Computed values

Compound	Space group	Case	Method	Remark	Result
CsSe3Si	#2	-	r²SCAN-L	-	calculated direct band gap 1.711 eV
GaSrY	#129	-	r2SCAN meta-GGA	-	V/N 32.5 A^3/atom
CdSn2O5	Cmcm	-	DFT (PBEsol)	-	V/N 14.1 A^3/atom
Al2BP3	#156	-	HSE06 hybrid DFT	-	calculated direct band gap 2.122 eV
TaVTi4Ga2	I4/mmm	-1% biaxial strain in the (001) plane	DFT (PBEsol)	-	frequency of the lowest Γ-point optical mode (negative values denote imaginary frequencies) 82.82 cm-1
Al2CuPd	#123	-	DFT (PBEsol)	-	V/N 13.5 A^3/atom
MgSc2Zr	#123	-	MACE-MPA-0 (machine-learned potential)	-	formation energy -0.05 eV/atom
AgCaIn2	#63	-	PET-OMat-S (machine-learned potential)	-	Voigt–Reuss–Hill shear modulus 18.96 GPa; Young's modulus (Voigt–Reuss–Hill average) 49.79 GPa; highest phonon frequency at q = 0 for the cell used in the calculation 158.4 cm-1; Poisson's ratio νH in the Hill approximation 0.313; aggregate compressional wave velocity VP 3.330 km s⁻¹; polycrystalline shear wave velocity 1.737 km s⁻¹
MgZn3S2Te2	C2	+0.8% uniaxial strain along [100]	r2SCAN meta-GGA	-	E_strained − E_unstrained 0.281 meV atom⁻¹; longitudinal stress in uniaxial tension (+) or compression (−) 0.458 GPa
AlGeTa4	#97	-	DFT-LDA	-	formation energy -0.27 eV/atom
AuHfTi	#129	-	HSE06 hybrid DFT	-	formation energy -0.40 eV/atom
Pt2TaZn	#25	-	MS2	doubtful: it includes the strain energy of another functional's geometry	formation energy -0.52 eV/atom
dicobalt boride	#140	under biaxial strain of +1.6% in the (001) plane, other dimensions fixed	r2SCAN meta-GGA	-	average distance from each atom to its closest neighbor 2.138 angstrom; shortest bond length from Co to its first coordination sphere 2.142 angstrom; maximum distance from Co to its first-shell neighbors 2.716 angstrom
IrNaS2	#166	-	MACE-MPA-0+D3(BJ) (machine-learned potential)	-	bulk modulus 79 GPa
Al3CCr8	#89	-	DFT (PBEsol)	without LO-TO splitting	highest Γ-point phonon frequency 648 cm-1
Hg2Zn3S3Se2	R3m	-	r²SCAN+rVV10+SOC	-	formation energy -0.63 eV/atom
Se6Sn5	#12	-	r2SCAN meta-GGA	-	a-axis length 7.187 angstrom; b lattice parameter 12.44 angstrom; lattice parameter c 7.205 angstrom; theoretical density 5.820 g/cc; average distance from each atom to its closest neighbor 2.852 angstrom; angle between the a and c axes of the conventional cell 109.0 deg
Mg3Co2Ga	P4/mmm	-	HSE06 hybrid DFT	doubtful: it relaxed to a cell whose proportions differ from the given one's by over 8%	magnetization M 0.60 μ_B/atom
Al4As3Ga2N3	#156	-	PET-MAD-S 1.6 (machine-learned potential)	-	formation energy -0.50 eV/atom
IrGe	P63/mmc	on the lattice of IrSn	HSE06 hybrid DFT	-	D(E) averaged from about 0.2 eV below to about 0.2 eV above EF 0.338 states/eV per atom; average Fermi velocity 9.247 10⁵ m/s
Ag2CuTe4V	#111	-	DFT (PBEsol)	-	bulk modulus 25 GPa
Ba2Br2FH	#115	-	r2SCAN meta-GGA	-	harmonic mean of the directional hole effective masses 1.936 mₑ
As3Au4Ca4P	#42	-	HSE06 hybrid DFT	-	calculated Eg 0.00 eV
GaGeLaY	#38	-	r2SCAN meta-GGA	-	D(E) averaged from about 0.2 eV below to about 0.2 eV above EF 0.745 states/eV per atom; average Fermi velocity 2.877 10⁵ m/s; direction-averaged ωp 3.075 eV; ρ × λ (directional average) 19.07 10⁻¹⁶ Ω m²